Calculations on trigonal ScGaAlN3 (space group P3m1) (-0.75% biaxial strain parallel to (0001)) with vdW-DF-C09 yield a strain energy E_s of 1.912 meV per atom and a half-trace of the in-plane stress tensor (compression negative) of -4.301 GPa.

With PET-OMat-S+D3(BJ) (machine-learned potential), we obtain for tetragonal MgAs2 (space group I4122) (shear strain of +3.6% between the [110] and [001] directions) a strain energy E_s of 2.033 meV per atom and a shearing stress of 0.758 GPa.